Crystal; Space group; Case; Method; Remark; Result
ZnInGaO4; R3m; As on Zn's site, with the pure elements as reservoirs; r2SCAN with HSE06 band edges; "an unsure finite-size correction; not checked against measurements"; "defect formation energy E^f for a mid-gap Fermi level -0.40 eV; favoured charge state with the Fermi energy at the middle of the band gap 3 e"
amorphous SiO2 with 4.1 Si-CH3 per nm²; -; etch step (*O)2Si(CH3)2 + H2O(g) → (*O)Si(CH3)2(OH) + *OH (H2O breaking the Si-O back bond), at the Si that starts bonded to O at 1.64, O at 1.65, C at 1.84 and C at 1.85 Å, whose 1.64 Å bond breaks, 1.45 nm² cell; r2SCAN+rVV10; "may include the release of crowding strain; one patch of a glass that a learned potential made; one site of one small amorphous model"; calculated band gap of the thin slab with adsorbed products, including surface states 5.90 eV